Calculated properties

PET-OMat-S (machine-learned potential) gives WVS4 in Cm, #8 (remark: doubtful: it includes the strain energy of another functional's geometry) a formation energy of -0.84 eV per atom.
PET-OMat-S (machine-learned potential) predicts that LaScCu2Ni2 in P-3m1, #164 has a formation energy of -0.29 eV per atom.
PET-OMat-S (machine-learned potential) gives ScPtCuAl in F-43m, #216 a formation energy of -0.80 eV per atom.
DFT-PBEsol gives Li2AgF3 in P-3m1, #164 a formation energy of -2.27 eV per atom.
DFT (LDA) gives Y2ZrO2 in I4/mmm, #139 a formation energy of -2.20 eV per atom.
BLYP predicts that Pb4Zn4Se7Te in P3m1, #156 has a formation energy of -0.62 eV per atom.
DFT-PBEsol predicts that TaNbCr2Co2 in Imm2, #44 has a formation energy of -0.15 eV per atom.
PET-MAD-S 1.6 (machine-learned potential) gives Hf4TeSe3 in P1, #1 a formation energy of -1.10 eV per atom.
PET-OMAD-S (machine-learned potential) predicts that Ga5Al3N8 in R3m, #160 has a formation energy of -0.93 eV per atom.
DFT-PBEsol gives Sr2Bi2O7 in Imma a formation energy of -1.81 eV per atom.
PET-OMAD-S (machine-learned potential) gives PdLi4 in Immm a formation energy of -0.20 eV per atom.
DFT-r2SCAN gives Mn4Pt2CuAg in C222, #21 a formation energy of -0.40 eV per atom.
DFT (LDA) gives WMo2VSe8 in P3m1 (remark: doubtful: it includes the strain energy of another functional's geometry) a formation energy of -0.65 eV per atom.
DFT (LDA) predicts that Ge5SnSe4Te2 in Pmm2, #25 (remark: doubtful: it includes the strain energy of another functional's geometry) has a formation energy of 0.01 eV per atom.
DFT-r2SCAN gives RbPbCl3 (rubidium lead trichloride) in R-3, #148 a formation energy of -1.72 eV per atom.
DFT-PBEsol gives YbMn2Ge2 in I4/mmm, #139 (remark: not the ground state) a formation energy of -0.46 eV per atom.